Simulation summary

Crystal; Space group; Method; Site moments (Zr) [μB]; Site moments (Co) [μB]
ZrCo4Ge2; P42/mnm; r2SCAN; 0.03; 1.68